Simulation summary

clean m-HfO2(-111), F atom (bonded to 2 Hf of the surface) of the adsorbed product of the step WF6 → WF5* + F*, coverage 0.76 × 10¹⁴ cm⁻² by HSE06 ΔSCF on r2SCAN+rVV10 geometries (remark: not checked against measurements; the product may have lower forms) → core-level F 1s binding-energy shift (relative to F bonded to W in gaseous WF6) -4.16 eV
Si(100)-2×1 surface saturated with H–Si–Si–OH dimers, all oriented the same way within a row, F atom (in C4F5; bonded to C; F-C 1.32 Å; one of 4 alike) of reacted hexafluorobutadiene (split into C4F5 (on Si) and F (on Si)), coverage 0.85 × 10¹⁴ cm⁻² by PBEsol ΔSCF on r2SCAN+rVV10 geometries (remark: not checked against measurements; the surface is metastable, as it has a lower form; other products may be lower) → core-level F 1s binding-energy shift (relative to F bonded to C in gaseous C4F6, F-C 1.31 Å) -1.84 eV
uncovered (100) face of Si0.5Ge0.5, reconstructed into asymmetric dimers with primitive (2×2) periodicity, F atom (bonded to Si of the surface; one of 2 alike) of reacted F2 (split into 2 × F (on Si)), coverage 0.82 × 10¹⁴ cm⁻² by PBEsol ΔSCF on r2SCAN+rVV10 geometries (remark: not checked against measurements; one random arrangement of the alloy; other products may be lower) → core-level F 1s binding-energy shift (relative to F bonded to F in gaseous F2) -6.81 eV
hydroxylated α-Al2O3(0001), with 15.3 bridging OH per nm², F atom (bonded to 2 Al of the surface) of reacted PF5 (split into F4HOP (with OH from the slab, with no bond to the surface) and F (on Al)), coverage 0.73 per nm² by PBEsol ΔSCF on r2SCAN+rVV10 geometries (remark: not checked against measurements; other products may be lower) → core-level F 1s binding-energy shift (relative to F bonded to P in gaseous PF5, a mean over 5 such atoms) -5.32 eV
pristine AlN(10-10), F atom (in C4F3; bonded to C; F-C 1.30 Å) of reacted hexafluorobutadiene (split into 3 × F (on Al) and C4F3 (on Al and N)), coverage 1.08 × 10¹⁴ cm⁻² by PBEsol ΔSCF on r2SCAN+rVV10 geometries (remark: not checked against measurements; other products may be lower) → core-level F 1s binding-energy shift (relative to F bonded to C in gaseous C4F6, F-C 1.31 Å) -2.78 eV